Computed values

With HSE06, we obtain for a Ge_N center in β-trisilicon tetranitride in P63/m (3-fold Si-coordinated N site, mean distance 1.73 Å, total magnetic moment 1 μB for q = 0 and 0 μB for q = -1, metastable configuration for q = -1) (remark: one charge is never the lowest (negative U); such values missed their lab check) an emission width at 0 K (electron capture at charge 0) of 0.59 eV and an emission width at 0 K (hole capture at charge -1) of 0.59 eV.
Calculations on interstitial Ta in monoclinic HfO2 in P21/c (net spin 0 μB at charge +5 and 1 μB at charge +4) with HSE06 (remark: the same atoms are lower as another defect; an unsure charge correction; such values missed their lab check) yield an emission width at 0 K (electron capture at charge +5) of 0.51 eV.
With DD-r²SCAN, we obtain for a Re_Si center in 4H-carborundum in P63mc (at the k site of Si, total magnetic moment 2 μ_B for q = +1 and 1 μ_B for q = 0) (remark: such values missed their lab check) an emission width at 0 K (electron capture at charge +1) of 0.29 eV and an emission width at 0 K (hole capture at charge 0) of 0.31 eV.
Calculations on a Cu_Si center in diamond cubic elemental silicon in Fd-3m (μ_tot(q = 0) = 1 μB, μ_tot(q = -1) = 0 μB) with r2SCAN (remark: the spin is unsure; such values missed their lab check) yield an emission width at 0 K (hole capture at charge -1) of 0.04 eV.